## Ge4SeSTe2 in Pm, 2 + 2 superlattice
r²SCAN+rVV10 results
mean nearest-neighbour (NN) distance of selenium for a coordination number of 3: 2.580 angstrom
mean nearest-neighbour (NN) distance of sulfur for a coordination number of 3: 2.479 angstrom